| Formula | Case | Theory | Remark | Result |
|---|---|---|---|---|
| Zn<sub>2</sub>SnO<sub>4</sub> (P<sub>4122</sub>) with Ce at 1.5×10²¹ cm⁻³ on 6.25% of Zn sites | dopants: neutral and periodic, site neighbors: 4 O, lattice: undoped r2SCAN, site symmetry: 2, SOC: off | LAK on r2SCAN geometries | the same calculation in HSE06 missed its lab check | theoretical carrier-induced bandgap shift at matched electron density (undoped host, uniform neutralising background) -0.008 eV; absorption-edge blueshift for the pristine host with as many added electrons and a uniform compensating background 1.353 eV; optical effective mass for the same electron doping modelled by a uniform neutralising background instead of dopants 0.465 m_0; bare plasma frequency ω<sub>p</sub> of the dopant-free host with equally many electrons in jellium 2.14 eV |
| wurtzite CdSe (P63mc) with In on 1.39% of the Cd sites (2.4×10²⁰ cm⁻³) | periodic array of neutral dopants, at the undoped r2SCAN+rVV10 lattice, no spin-orbit coupling | TASK on r2SCAN geometries | the same calculation in HSE06 missed its lab check | theoretical carrier-induced bandgap shift at matched electron density (undoped host, uniform neutralising background) -0.020 eV; absorption-edge blueshift for the pristine host with as many added electrons and a uniform compensating background 0.759 eV; optical effective mass for the same electron doping modelled by a uniform neutralising background instead of dopants 0.274 m_0; bare plasma frequency ω<sub>p</sub> of the dopant-free host with equally many electrons in jellium 1.11 eV |
| cubic ZnS (F-43m) with Cl at 6.25% of the S positions and a dopant density of 1.6 × 10²¹ /cm³ | periodic charge-neutral doping, pristine r2SCAN lattice constants, SOC not included | HSE06 on r2SCAN geometries | this method missed its lab check | theoretical carrier-induced bandgap shift at matched electron density (undoped host, uniform neutralising background) -0.174 eV |
| ZnSe (F-43m) with a substitutional arsenic concentration of 1.4×10²¹ cm⁻³ (6.25% of the selenium sublattice) | periodic charge-neutral doping, pristine r2SCAN lattice constants, SOC not included | HSE06 on r2SCAN geometries | this method missed its lab check | theoretical E<sub>g</sub>(charged) − E<sub>g</sub>(neutral) for the undoped host with as many holes in jellium 0.000 eV; blue shift of the absorption edge of the undoped host at the same hole concentration in jellium 0.448 eV; hole optical effective mass (undoped host, same hole concentration, jellium background) 0.691 m_0; unscreened free-carrier plasma energy of the dopant-free host under p-type jellium doping to the same carrier concentration 1.66 eV |
| ZnSe (F-43m) with N on 3.12% of the Se sites (6.9×10²⁰ cm⁻³) | periodic array of neutral dopants, at the undoped r2SCAN lattice, no spin-orbit coupling | HSE06 on r2SCAN geometries | this method missed its lab check | theoretical E<sub>g</sub>(charged) − E<sub>g</sub>(neutral) for the undoped host with as many holes in jellium -0.003 eV; blue shift of the absorption edge of the undoped host at the same hole concentration in jellium 0.280 eV; hole optical effective mass (undoped host, same hole concentration, jellium background) 0.668 m_0; unscreened free-carrier plasma energy of the dopant-free host under p-type jellium doping to the same carrier concentration 1.19 eV |
| diamond (Fd-3m) with B on 3.12% of the C sites (5.5×10²¹ cm⁻³) | periodic array of neutral dopants, at the undoped r2SCAN lattice, no spin-orbit coupling | LAK on r2SCAN geometries | the same calculation in HSE06 missed its lab check | theoretical E<sub>g</sub>(charged) − E<sub>g</sub>(neutral) for the undoped host with as many holes in jellium 0.054 eV; hole optical effective mass (undoped host, same hole concentration, jellium background) 0.549 m_0; unscreened free-carrier plasma energy of the dopant-free host under p-type jellium doping to the same carrier concentration 3.73 eV |
| HfS<sub>2</sub> (P-3m1) with 5.56% of the S sites occupied by Cl (1.7×10²¹ cm⁻³) | bulk layered host at its undoped r2SCAN+rVV10 lattice constants, regularly spaced neutral dopants, without spin-orbit effects | r2SCAN on r2SCAN+rVV10 geometries | the same calculation in HSE06 missed its lab check | theoretical carrier-induced bandgap shift at matched electron density (undoped host, uniform neutralising background) 0.029 eV; optical effective mass for the same electron doping modelled by a uniform neutralising background instead of dopants 0.720 m_0; bare plasma frequency ω<sub>p</sub> of the dopant-free host with equally many electrons in jellium 1.78 eV |
| Zn2SnO4 (P4122) with Zr on 6.25% of the Zn sites (1.5×10²¹ cm⁻³) | periodic array of neutral dopants, site beside 6 O, at the undoped r2SCAN lattice, site symmetry 2, no spin-orbit coupling | LAK on r2SCAN geometries | the same calculation in HSE06 missed its lab check; another form is close in energy, and other methods may prefer it | theoretical carrier-induced bandgap shift at matched electron density (undoped host, uniform neutralising background) -0.019 eV; absorption-edge blueshift for the pristine host with as many added electrons and a uniform compensating background 1.898 eV; optical effective mass for the same electron doping modelled by a uniform neutralising background instead of dopants 0.570 m_0; bare plasma frequency ω<sub>p</sub> of the dopant-free host with equally many electrons in jellium 2.73 eV |
| α-Ga<sub>2</sub>O<sub>3</sub> (R-3c) containing 2.6×10²¹ cm⁻³ substitutional Sn on Ga sites (6.25% site fraction) | periodic charge-neutral doping, pristine r2SCAN lattice constants, SOC not included | LAK on r2SCAN geometries | the same calculation in HSE06 missed its lab check | theoretical carrier-induced bandgap shift at matched electron density (undoped host, uniform neutralising background) -0.030 eV; optical effective mass for the same electron doping modelled by a uniform neutralising background instead of dopants 0.532 m_0; bare plasma frequency ω<sub>p</sub> of the dopant-free host with equally many electrons in jellium 2.59 eV |
| Ge (Fd-3m) with Be on 1.56% of the Ge sites (6.8×10²⁰ cm⁻³) | periodic array of neutral dopants, at the undoped r2SCAN lattice, no spin-orbit coupling, conduction band edge taken at L | DFT-r2SCAN | the same calculation in HSE06 missed its lab check; the band edge that is followed isn't the host's outermost in this method | theoretical E<sub>g</sub>(charged) − E<sub>g</sub>(neutral) for the undoped host with as many holes in jellium 0.015 eV |
| 2H-phase MoSe<sub>2</sub> (P63/mmc) with 1.56% Cl-for-Se substitution (dopant concentration 5.0×10²⁰ cm⁻³) | 3D bulk layered phase, charge-neutral ordered dopants, undoped r2SCAN+rVV10 cell, 3m dopant site, no spin-orbit | LAK on r2SCAN+rVV10 geometries | the same calculation in HSE06 missed its lab check; another form is close in energy, and other methods may prefer it | theoretical carrier-induced bandgap shift at matched electron density (undoped host, uniform neutralising background) 0.001 eV |
| MgZnO2 (Pmc21) with In on 6.25% of the Zn sites (1.3×10²¹ cm⁻³) | ordered alloy, periodic array of neutral dopants, at the undoped r2SCAN lattice, no spin-orbit coupling | TASK on r2SCAN geometries | the same calculation in HSE06 missed its lab check | theoretical carrier-induced bandgap shift at matched electron density (undoped host, uniform neutralising background) -0.095 eV; absorption-edge blueshift for the pristine host with as many added electrons and a uniform compensating background 0.948 eV; optical effective mass for the same electron doping modelled by a uniform neutralising background instead of dopants 0.512 m_0; bare plasma frequency ω<sub>p</sub> of the dopant-free host with equally many electrons in jellium 1.89 eV |
| BP (F-43m) with a substitutional carbon concentration of 2.7×10²¹ cm⁻³ (6.25% of the boron sublattice) | periodic charge-neutral doping, pristine r2SCAN lattice constants, SOC not included | LAK on r2SCAN geometries | the same calculation in HSE06 missed its lab check | theoretical carrier-induced bandgap shift at matched electron density (undoped host, uniform neutralising background) -0.023 eV; optical effective mass for the same electron doping modelled by a uniform neutralising background instead of dopants 0.451 m_0; bare plasma frequency ω<sub>p</sub> of the dopant-free host with equally many electrons in jellium 2.86 eV |
| Te-substituted In<sub>2</sub>O<sub>3</sub> (Ia-3, 3.12% of In atoms replaced, dopant density 9.5×10²⁰ cm⁻³) | dopants: neutral and periodic, site neighbors: 6 O, lattice: undoped r2SCAN, site symmetry: 3, SOC: off | LAK on r2SCAN geometries | the same calculation in HSE06 missed its lab check; another form is close in energy, and other methods may prefer it | theoretical carrier-induced bandgap shift at matched electron density (undoped host, uniform neutralising background) -0.006 eV; absorption-edge blueshift for the pristine host with as many added electrons and a uniform compensating background 1.180 eV; optical effective mass for the same electron doping modelled by a uniform neutralising background instead of dopants 0.392 m_0; bare plasma frequency ω<sub>p</sub> of the dopant-free host with equally many electrons in jellium 1.83 eV |
| Zr-doped MgZnO<sub>2</sub> (Pmc2₁) with 3.12% of the Mg sites replaced by Zr (6.6×10²⁰ cm⁻³) | periodically doped ordered alloy, neutral impurities, r2SCAN cell parameters from before doping, excluding SOC | TASK on r2SCAN geometries | the same calculation in HSE06 missed its lab check | theoretical carrier-induced bandgap shift at matched electron density (undoped host, uniform neutralising background) -0.094 eV; absorption-edge blueshift for the pristine host with as many added electrons and a uniform compensating background 0.950 eV; optical effective mass for the same electron doping modelled by a uniform neutralising background instead of dopants 0.511 m_0; bare plasma frequency ω<sub>p</sub> of the dopant-free host with equally many electrons in jellium 1.89 eV |
| InAlP<sub>2</sub> in the P-4m2 structure with 3.12% substitution of Al by Mg (3.4×10²⁰ cm⁻³) | periodically doped ordered alloy, neutral impurities, r2SCAN cell parameters from before doping, excluding SOC | LAK on r2SCAN geometries | the same calculation in HSE06 missed its lab check | theoretical E<sub>g</sub>(charged) − E<sub>g</sub>(neutral) for the undoped host with as many holes in jellium 0.012 eV; hole optical effective mass (undoped host, same hole concentration, jellium background) 0.637 m_0; unscreened free-carrier plasma energy of the dopant-free host under p-type jellium doping to the same carrier concentration 0.858 eV |
| 2H-phase WS<sub>2</sub> (P63/mmc) with 1% Sb-for-S substitution (dopant concentration 3.7×10²⁰ cm⁻³) | bulk layered host at its undoped r2SCAN+rVV10 lattice constants, regularly spaced neutral dopants, without spin-orbit effects | r2SCAN on r2SCAN+rVV10 geometries | the same calculation in HSE06 missed its lab check | theoretical E<sub>g</sub>(charged) − E<sub>g</sub>(neutral) for the undoped host with as many holes in jellium 0.005 eV; hole optical effective mass (undoped host, same hole concentration, jellium background) 0.713 m_0; unscreened free-carrier plasma energy of the dopant-free host under p-type jellium doping to the same carrier concentration 0.843 eV |
| GaAlAs<sub>2</sub> in the P-4m2 structure with 6.25% substitution of Al by Si (6.8×10²⁰ cm⁻³) | periodically doped ordered alloy, neutral impurities, r2SCAN cell parameters from before doping, excluding SOC | TASK on r2SCAN geometries | the same calculation in HSE06 missed its lab check | theoretical carrier-induced bandgap shift at matched electron density (undoped host, uniform neutralising background) -0.017 eV |
| rutile GeO<sub>2</sub>:Cl (P42/mnm) with Cl_O on 3.12% of O sites, 2.2×10²¹ cm⁻³ | periodic charge-neutral doping, pristine r2SCAN lattice constants, SOC not included | HSE06 on r2SCAN geometries | this method missed its lab check | theoretical carrier-induced bandgap shift at matched electron density (undoped host, uniform neutralising background) -0.178 eV; absorption-edge blueshift for the pristine host with as many added electrons and a uniform compensating background 1.782 eV; optical effective mass for the same electron doping modelled by a uniform neutralising background instead of dopants 0.510 m_0; bare plasma frequency ω<sub>p</sub> of the dopant-free host with equally many electrons in jellium 2.46 eV |
| Zr-doped InGaZnO<sub>4</sub> (R3m, 4% of Zn sites, 4.9×10²⁰ cm⁻³) | layered Ga/Zn ordering, periodically repeated neutral impurities, r2SCAN lattice of the pure host crystal, spin-orbit coupling not included | TASK on r2SCAN geometries | the same calculation in HSE06 missed its lab check | theoretical carrier-induced bandgap shift at matched electron density (undoped host, uniform neutralising background) -0.027 eV; absorption-edge blueshift for the pristine host with as many added electrons and a uniform compensating background 1.041 eV; optical effective mass for the same electron doping modelled by a uniform neutralising background instead of dopants 0.417 m_0; bare plasma frequency ω<sub>p</sub> of the dopant-free host with equally many electrons in jellium 1.80 eV |
| 2H-phase MoSe<sub>2</sub> (P63/mmc) with 1% Br-for-Se substitution (dopant concentration 3.2×10²⁰ cm⁻³) | bulk layered host at its undoped r2SCAN+rVV10 lattice constants, regularly spaced neutral dopants, without spin-orbit effects | r2SCAN on r2SCAN+rVV10 geometries | the same calculation in HSE06 missed its lab check | theoretical carrier-induced bandgap shift at matched electron density (undoped host, uniform neutralising background) -0.001 eV |
| α-Ga2O3 (R-3c) with Cl on 4.17% of the O sites (2.6×10²¹ cm⁻³) | periodic array of neutral dopants, at the undoped r2SCAN lattice, no spin-orbit coupling | HSE06 on r2SCAN geometries | this method missed its lab check | theoretical carrier-induced bandgap shift at matched electron density (undoped host, uniform neutralising background) -0.249 eV; optical effective mass for the same electron doping modelled by a uniform neutralising background instead of dopants 0.492 m_0; bare plasma frequency ω<sub>p</sub> of the dopant-free host with equally many electrons in jellium 2.70 eV |
| heavily doped Si (Fd-3m) with In substituting for 0.781% of the host atoms (3.9×10²⁰ cm⁻³) | periodic charge-neutral doping, pristine r2SCAN lattice constants, SOC not included | TASK on r2SCAN geometries | the same calculation in HSE06 missed its lab check | theoretical E<sub>g</sub>(charged) − E<sub>g</sub>(neutral) for the undoped host with as many holes in jellium 0.009 eV; hole optical effective mass (undoped host, same hole concentration, jellium background) 0.314 m_0; unscreened free-carrier plasma energy of the dopant-free host under p-type jellium doping to the same carrier concentration 1.30 eV |
| GaP (F-43m) with Se on 3.12% of the P sites (7.7×10²⁰ cm⁻³) | periodic array of neutral dopants, at the undoped r2SCAN lattice, no spin-orbit coupling | LAK on r2SCAN geometries | the same calculation in HSE06 missed its lab check | theoretical carrier-induced bandgap shift at matched electron density (undoped host, uniform neutralising background) 0.000 eV |